* Zr2TiMoC4 (R3m), point defect B_{C} (next to 3 Mo and 3 Zr), site fraction 1/16: HSE ΔE_sub 0.02 eV
* Zr6RuBi2 (P31m), point defect Ti_{Zr} (13-fold site), site fraction 1/18: HSE (remark: doubtful: this method may have relaxed the cell to another structure than the given one) ΔE_sub 0.50 eV